First-principles data

Σ19 (32-50) twin boundary in WC-type TaN by PBEsol + Landauer transport (remark: the same calculation in r2SCAN missed its lab check on pure metals' clean boundaries; a lower structure may exist; sensitive to the cell, as the crystal has few channels) → specific resistance 308 fΩ m², mean electron reflection probability 93.3 %, Landauer conductance per area 0.003026 ×10¹⁵ S/m²